First-principles data

formula & space group & functional & remark & highest zone-center phonon [cm-1] \\
\hline
Sr₂CaGa₃Sn₃H₃ & R3 & r²SCAN & without LO-TO splitting & 1277 \\